First-principles data

Tl3LaY2Se6 in C2/m by r²SCAN+rVV10 => EFG V$_{zz}$ (La) 4.08 ×10²¹ V/m², La quadrupolar asymmetry parameter η$_Q$ 0.28, unsigned quadrupole coupling constant (QCC) of La 20.3 MHz, highest La NQR frequency 4.32 MHz, EFG V$_{zz}$ (Y) 0.76 ×10²¹ V/m², Y quadrupolar asymmetry parameter η$_Q$ 0.38
BaZn$_2$(PO$_4$)$_2$ in #148 by r²SCAN shifted to the HSE06 gap => RI (long-wavelength limit) 1.72, optical permittivity ε$_{opt}$ 2.95, optical constant n at 589 nm 1.73, long-wavelength Δn 0.001, 589 nm birefringence 0.002, Abbe number 71